First-principles data

hydroxylated wurtzite ZnO(0001), with 5.6 bridging OH per nm², ordered monolayer of the aminosilane C22H49NSi (O-H* + R-SiMe2(NMe2) → O-SiMe2R* + HNMe2, R = octadecyl), molecules packed at 2.22 per nm², 2 to a cell / rev-vdW-DF2 (remark: this kind of calculation missed its lab check; the polar slab has an unscreened field; such changes were mostly too negative) / coating-induced vacuum level shift without band bending 0.62 eV
bare Rh(111), ordered monolayer of the amine C10H6F17N (R-NH2 → RNH2*, R = 1H,1H,2H,2H-perfluorodecyl), 2.68 molecules per nm², 1 per cell / r²SCAN+rVV10 on rev-vdW-DF2 geometries (remark: this kind of calculation missed its lab check; such changes were mostly too negative) / Φ$_{coated}$ − Φ$_{uncoated}$ -1.42 eV